{"compound": "ordered Hg0.8Zn0.2S0.6Se0.4", "space_group": "R3m, #160", "method": "TM", "calculated band gap [eV]": 0.00}
{"compound": "ordered Zn0.5Cd0.5SnPAs", "space_group": "C2, #5", "method": "r2SCAN", "calculated band gap [eV]": 0.50}
{"compound": "S5TeZn6", "space_group": "Cm, #8", "method": "vdW-DF", "calculated band gap [eV]": 1.16}
{"compound": "As2La3N", "space_group": "Immm, #71", "method": "PBEsol", "calculated band gap [eV]": 0.00}
{"compound": "C3TaTiW", "space_group": "Imm2, #44", "method": "HSE06", "calculated band gap [eV]": 0.00}
{"compound": "AlGaSe5", "space_group": "I-4, #82", "system": "pressure: 1 GPa", "method": "HSE06", "calculated band gap [eV]": 2.38}
{"compound": "Ir2O8TaV", "space_group": "Immm, #71", "system": "ε_biax = -0.5% in the (001) plane", "method": "PBEsol", "calculated band gap [eV]": 0.00}
{"compound": "MoB2", "space_group": "Pmmn", "observed": "MoB2 (phase not stated): band gap = 0 eV (a metal, no gap)", "method": "HSE06", "calculated band gap [eV]": 0.00}
{"compound": "CuSr2", "space_group": "Pnnm, #58", "system": "in the Sr2Au lattice", "method": "HSE06", "calculated band gap [eV]": 0.00}
{"compound": "anatase HfO2", "space_group": "I4_1/amd, #141", "system": "uniaxial [001] strain of +2%, laterally clamped", "observed": "unstrained HfO2 (phase not stated): band gap = 5.8 eV (approximate)", "method": "BEEF-vdW", "calculated band gap [eV]": 4.53}
{"compound": "Al3AsPSb", "space_group": "P3m1, #156", "system": "ε_biax = +0.8% in the (11-20) plane", "method": "B3PW91", "calculated band gap [eV]": 1.55}
{"compound": "GaP3Sb2", "space_group": "R3, #146", "system": "in the In2GaP3 lattice", "method": "OFR2", "calculated band gap [eV]": 0.00}
{"compound": "cuprite Cu2O", "system": "[110]–[001] shear strain: +1.5%", "observed": "unstrained Cu2O (Pn-3m): band gap = 2.1 eV (direct)", "method": "HSE06", "calculated band gap [eV]": 1.95}
{"compound": "chalcopyrite BCuSe2", "method": "HSE06", "calculated band gap [eV]": 2.39}
{"compound": "NiAs-type BeTe", "space_group": "P63/mmc", "observed": "BeTe (F-43m): band gap = 2.8 eV (indirect)", "method": "LDA (VWN)", "calculated band gap [eV]": 0.00}
{"compound": "KSbF6", "space_group": "R-3", "method": "HSE06", "calculated band gap [eV]": 7.67}
{"compound": "GeRuSn", "space_group": "F-43m, #216", "method": "AM05", "calculated band gap [eV]": 0.00}
{"compound": "I6K2RbSc", "space_group": "R3, #146", "method": "r²SCAN0", "calculated band gap [eV]": 4.83}
{"compound": "CdKP", "space_group": "P4/nmm, #129", "method": "HSE06", "calculated band gap [eV]": 1.21}
{"compound": "Ca10CuAg", "space_group": "I4/mmm", "system": "+1.2% biaxial strain in the (110) plane", "method": "LDA", "calculated band gap [eV]": 0.00}
{"compound": "Cs2SrPbBi2", "space_group": "P-4m2", "method": "HSE12", "calculated band gap [eV]": 0.00}
{"compound": "Ba2LaO6Ru", "space_group": "P-1, #2", "method": "HSE06", "remark": "not the ground state", "calculated band gap [eV]": 2.21}
{"compound": "ordered Hg0.5Cd0.5Se0.25Te0.75", "space_group": "Amm2, #38", "method": "HSE06", "calculated band gap [eV]": 0.43}
{"compound": "Cd2Sb2O7", "space_group": "Fd-3m", "method": "HSE06", "calculated band gap [eV]": 2.25}